Calculations on indium replacing zinc (site 1 of 4) in monoclinic manganese zinc selenide MnZn4Se5 (Cm) (sublattice concentration 1/12) with LDA (remark: doubtful: the moment doesn't fit the electron count, so bands are partly filled on this k-mesh) yield a total magnetization of the cell of 14.12 μ_B and a maximum local spin moment of 4.674 μ_B.
With vdW-DF-cx, we obtain for a (11-20) slab of rhombohedral ordered Mg0.25Cd0.25Zn0.5S (R3m) (3.9-Å-thick slab) a calculated bandgap of 3.12 eV.